{"compound": "Bi1 Sc1 Se1 Te2", "system": "ultrathin sheet, +1.2% uniaxial strain along a shortest lattice vector", "method": "DFT-PBEsol", "resulting in-plane strain in the transverse direction [%]": -0.244}
{"compound": "Hf1 O3 Te1 Zr1", "system": "ultrathin sheet, +2% uniaxial strain along a shortest lattice vector", "method": "DFT-PBEsol", "resulting in-plane strain in the transverse direction [%]": -0.303}
{"compound": "ordered W0.5Mo0.5S2", "system": "ultrathin sheet, +1.5% uniaxial strain in its plane, at right angles to a shortest lattice vector", "method": "DFT-PBE", "resulting in-plane strain in the transverse direction [%]": -0.338}
{"compound": "ordered W0.5Mo0.5Te2", "system": "ultrathin sheet, -1.5% uniaxial strain in its plane, at right angles to a shortest lattice vector", "method": "DFT-PBEsol", "resulting in-plane strain in the transverse direction [%]": 0.292}
{"compound": "Ge1 Se1 Sn1 Te1", "system": "ultrathin sheet, +1% uniaxial strain along a shortest lattice vector", "method": "rev-vdW-DF2", "resulting in-plane strain in the transverse direction [%]": -0.800}
{"compound": "Se1 Te1 W1", "system": "ultrathin sheet, +1% uniaxial strain in its plane, at right angles to a shortest lattice vector", "method": "DFT-PBEsol", "resulting in-plane strain in the transverse direction [%]": -0.154}
{"compound": "Mo1 Nb1 S4", "system": "ultrathin sheet, +1.5% uniaxial strain in its plane, at right angles to a shortest lattice vector", "method": "DFT-PBEsol", "resulting in-plane strain in the transverse direction [%]": -0.369}
{"compound": "GeSnS2Se2", "system": "sheet, +2.4% uniaxial strain along a shortest lattice vector", "method": "DFT-r2SCAN", "resulting in-plane strain in the transverse direction [%]": -0.654}